Calculated properties

Within r2SCAN, the (10$\bar{1}$0) facet of Ag$_2$AuGaLa$_4$ (space group R$\bar{3}$m, no. 166) (d$_{slab}$ = 6.1 Å) is found to have a surface formation energy of 0.88 J m⁻².
The (110) facet of Rh$_3$Ru (space group P4/mmm, no. 123) (d$_{slab}$ = 7.5 Å) was studied in SCAN+rVV10, where its work function Φ equals 5.18 eV.
A neutral vacant Cr site in CrMnSi$_2$Y (space group I$\bar{4}$m2, no. 119) (relative to the pure elements, supercell of 25 atoms) was studied in HSE06 (remark: doubtful: it includes the strain energy of another functional's geometry), where its formation enthalpy equals 1.56 eV.
Within r2SCAN, Cr replacing W in MnN$_2$W (space group P6$_3$/mmc, no. 194) (site fraction 1/8) is found to have a density of states within about 0.4 eV of the Fermi energy of 0.422 states/eV per atom, a spin polarization near the Fermi level of -8.38 % and a max. atomic spin moment m$_s$ of 2.997 Bohr magnetons.